When In on Hf's site next to Zr on Hf's site in monoclinic HfO2 (P21/c) (charge +1, spin 1, about C1 symmetry, nucleus: O with 2 Hf at 2.07 to 2.11 Å and 1 O at 2.32 Å, 2.98 Å from the atom with the most spin) is calculated with r²SCAN on HSE06 geometries (remark: in a test radical the isotropic part was over 25% off the all-electron value), the isotropic ¹⁷O hyperfine coupling a is -39.2 MHz and the axial ¹⁷O hyperfine coupling b (A∥ = a + 2b) is -43.7 MHz.
When Mg on Al's site next to Mg on Al's site in α-Al2O3 (R-3c) (charge 0, spin 1, about Ci symmetry, nucleus: O with 4 Al at 1.87 to 2.04 Å, 2.51 Å from the atom with the most spin, mean of 2 alike) is calculated with PBEsol on HSE06 geometries, the isotropic ¹⁷O hyperfine coupling a is -4.80 MHz, the axial ¹⁷O hyperfine coupling b (A∥ = a + 2b) is -12.0 MHz and the net spin on the atom (in its Voronoi cell) is 0.149 electrons.